With r2SCAN, we obtain for Ge2Si(100) (space group C2/m) (11.9 Å thick hydrogen-passivated film) an E_vac − E_VBM of 4.49 eV.
Calculations on NbSiC2 (space group P3m1) with PBE yield a length of lattice vector a of 3.223 Å and a c-axis length of 16.48 Å.